A-lanthanum sesquioxide, Y$_\text{La}$, charge +1, spin 1/2, about C1 symmetry, nucleus: La with 7 O at 2.32 to 2.80 Å, 2.8 Å from the atom with the most spin; HSE06 (remark: the isotropic part lacks core polarization); smallest-magnitude principal value of the HFC tensor A(¹³⁹La): -16.3 MHz; intermediate-magnitude principal value of the HFC tensor A(¹³⁹La): -18.5 MHz; largest-magnitude principal value of the ¹³⁹La hyperfine tensor: -19.3 MHz